When As$_4$In$_6$MgSe$_4$ [P-42m] is calculated with r2SCAN+rVV10, the calculated energy gap is 0.71 eV.